DFT results

* monoclinic titanium manganese lead silicide (TiMnPb2Si2) in C2/m: DFT-PBEsol average distance from the Ti site to its 10 nearest neighbors 2.810 Å